Calculated properties

When the transition state in the aqueous cleavage of the Si-N bond of Si(OH)-NH at a corner of the cage Si4(NH)6, whose other corners bear H (a cluster model of silicon nitride) by HF2⁻ (3 further explicit waters, etchant at 1 mol/L, direct path with no adduct; at this point: Si-F forms and Si-N breaks) is calculated with ωB97M-V/SMD//B3LYP-D4, the WBI(Si–N_leaving) is 0.53, the intrinsic atomic orbital partial charge on the central silicon atom is 1.78 e, the intrinsic atomic orbital (IAO) charge of the departing nitrogen is -0.96 e and the Wiberg index for the partially formed Si-F bond is 0.07.

We ran transition-state theory on rev-vdW-DF2//r²SCAN+rVV10 on MoCl5 adsorbed on a full inhibitor layer of butylphosphonic acid (bound by BuPO3H2 → PC4H10O3* + ½ H2; 5.4 per nm²), less one molecule per cell, on bare Cu(111) slab (1.48 nm² supercell) (remark: not checked against measurements; each molecule is taken to wait as the bound ion; the adsorbed precursor is ionized, so this holds only at about one per cell; the reference layer relaxed to a lower form; with estimated vibrations) and found that its Arrhenius parameter E_a of molecular desorption at 400 °C is 0.77 eV, its log10 of the molecular desorption rate constant in s⁻¹ at 250 °C is 9.4, its log10 of the molecular desorption rate constant in s⁻¹ at 400 °C is 11.1 and its log10 of the molecular desorption rate constant in s⁻¹ at 550 °C is 12.1.

We ran B2GP-PLYP-D3(BJ)//ωB97X-D3(BJ) on dissociative electron attachment to gas-phase InF3(C2H4) giving InF2(C2H4)⁻ (a weakly bound complex of fragments) + F (remark: not checked against measurements) and found that its thermodynamic energy threshold E_thr at 0 K is 1.61 eV.

We ran r²SCAN ΔSCF on r²SCAN+rVV10 geometries on an O atom (in BClHO; bonded to H and B; accepting an H bond from O, donating an H bond to O) of the adsorbed product of the step O-BCl2* + H2O → O-BCl(OH)* + HCl (earlier: BCl3 binds at O-H and loses Cl as HCl) on silanol-terminated SiO2 (α-cristobalite, (101) face) with 4.9 single ≡Si–OH sites per nm² (0.61 nm⁻² coverage) (remark: not checked against measurements; the product may have lower forms) and found that its O 1s binding energy shift relative to O bonded to 2 H in gas-phase H2O is -1.13 eV, its initial-state term of ΔE_B(O 1s) relative to O attached to 2 H in H2O gas is 0.91 eV and its final-state contribution to the O 1s core-level shift relative to O bonded to 2 H in gas-phase H2O is -2.04 eV.

When Sb-substituted wurtzite GaN (25% cation-site substitution) (σ = 0, monodomain, single SQS configuration, Ga36Sb12N48) is calculated with HSE06 hybrid DFT (remark: not checked against measurements; functionals disagree widely), the piezoelectric stress constant e33 is -0.22 C m⁻².

When a Ga atom (bonded to 4 O; 3.28 Å from the defect) at an O vacancy holding two H (charge +2; as one H on metal and a hydroxyl; the missing O was bonded to 3 In and 1 Ga; nearest metals In at 2.1 Å, Ga at 2.1 Å, In at 2.4 Å, In at 2.6 Å and In at 3.3 Å) in amorphous In-Ga-O with In:Ga = 2:1 is calculated with HSE06 on r²SCAN geometries (remark: such values missed their lab check; a learned potential made the glass), the ⁷¹Ga quadrupolar coupling constant C_Q is 17.5 MHz.

We ran ωB97M-V//ωB97X-D3(BJ) on the ligand-exchange pathway from NbCl5 + Al(C2H5)3 to Nb(C2H5)Cl4 + Al(C2H5)2Cl in the gas phase and found that its κ_Eckart (highest TS, 100 °C) is 1, its κ_Eckart (highest TS, 200 °C) is 1, its κ_Eckart (highest TS, 300 °C) is 1 and its κ_Eckart (highest TS, 400 °C) is 1.

We ran r²SCAN-D4/SMD//B3LYP-D4 with no outer waters and a literature proton hydration energy on the aqueous equilibrium [Ca(H2O)9]²⁺ ⇌ [Ca(OH)(H2O)6]⁺ + 2 H2O + H⁺ (remark: the same calculation in ωB97M-V/SMD missed its lab check; the method's mean absolute error on like measurements is 4.0 log units) and found that its pK_a at 25 °C is 11.1.

We ran ωB97M(2)//PBE0-D3(BJ) on the gas-phase reaction SiMe3Et → SiHMe3 + C2H4 (remark: not checked against measurements) and found that its heat of reaction at 298 K (ΔH, negative if exothermic) is 128.9 kJ/mol.

We ran r2SCAN meta-GGA on interstitial Hf in diamond-cubic Ge (space group Fd-3m) (in the lowest form on its migration path) (remark: this method missed its lab check) and found that its minimum principal component of the elastic dipole tensor, charge state +2, Fermi level at the valence band maximum (positive for expansion) is 9.6 eV, its intermediate principal component of the defect elastic dipole in charge state +2, Fermi energy at the valence-band maximum, positive for a defect that expands the host is 9.6 eV and its maximum eigenvalue of the elastic dipole tensor P_ij for q = +2 and E_F = E_VBM (positive = expansive) is 13.2 eV.

We ran r²SCAN+rVV10 on the reaction Si2Cl6 → Si(SiCl3)Cl2* + Cl* on clean TiN (100) facet (1.16 nm² supercell) (remark: not checked against measurements; the product is barely a minimum) and found that its ΔE_rxn (separated reactants → adsorbed products) is -2.94 eV.

We ran r²SCAN molecular dynamics on one impact of a neutral 6.8 eV Xe atom on bare (111) face of Pt (approach at 45° from perpendicular, extrapolated incoming path passing two first-layer Pt atoms at 1.61 and 0.84 Å, target temperature 0 K, depth increasing inward from the highest host atom) (remark: one trajectory, not a mean) and found that its projectile depth after 1.3 fs is -4.34 angstrom, its projectile depth after 24 fs is -3.83 angstrom, its projectile depth after 44.4 fs is -3.37 angstrom, its projectile depth after 64.9 fs is -2.91 angstrom, its projectile depth after 85.6 fs is -2.46 angstrom and its projectile depth after 108.6 fs is -2.10 angstrom.

When gaseous [VH4]2 is calculated with ωB97M-V//PBE0-D3(BJ) (remark: a species has a lower, rearranged form), the multiplicity of the most stable spin state is 3.

When silicon substituted for hafnium at the head-to-tail 90° domain wall on the (011) plane of HfO2 (space group Pca2_1) (twin by axis permutation (a,c,b), exchanging b and c, net defect charge 0, position (0.5, 0.5, 0) in the nonpolar prototype cell, A_wall = 74 Å² per defect) is calculated with r²SCAN+rVV10 (remark: not checked against measurements; the wall slides freely from some places), the energy of attraction between the defect and the domain wall (negative if they repel) is 0.991 eV.

When an O atom (bonded to 3 Hf at 2.05 to 2.29 Å; 2.8 Å from the defect's centre; 1.7 Å into the amorphous HfO2 from the interface) at Ti on Hf's site (charge -3; spin moment 1 μB; at the interface) in a stack of amorphous HfO2 film on amorphous SiO2 is calculated with PBEsol ΔSCF on HSE06 geometries (remark: atoms' shifts narrowly missed their lab check; one small model of the interface; the mean of any spin-split line; includes a wider rearrangement of the stack; atoms move off their sites), the ΔBE (O 1s, same atom, with defect minus without) is -1.87 eV.

We ran ωB97M-V/C-PCM//B3LYP-D4 with no outer waters on the reaction [BiCl(H2O)7]²⁺(aq) + Cl⁻(aq) ⇌ [BiCl2(H2O)6]⁺(aq) + H2O (remark: the same calculation in ωB97M-V/SMD missed its lab check) and found that its log stability constant (log₁₀ K) at 25 °C is 10.2.